First-principles data

LAK on r²SCAN geometries gives an O atom (bonded to 3 Ga; 2.99 Å from the defect) at an O vacancy (charge +2; the missing O was bonded to 2 Ga and 2 Zn; nearest metals Ga at 1.8 Å, Ga at 2.4 Å, Zn at 2.5 Å, Zn at 2.8 Å and Zn at 2.8 Å) in amorphous Ga-Zn oxide (Ga:Zn = 1:1) (remark: such values missed their lab check; a learned potential made the glass; includes a lasting rearrangement of the glass) a C_Q(¹⁷O) of 5.29 MHz.